Computed values

compound & system & method & shortest Bi-S distance [Å] \\
\hline
Bi adatom on free-standing 1H-MoS2 monolayer with a θ = 21.8° 5-7 tilt GB featuring Mo-Mo bonds & relaxed adsorption geometry & r2SCAN+rVV10 & 2.77 \\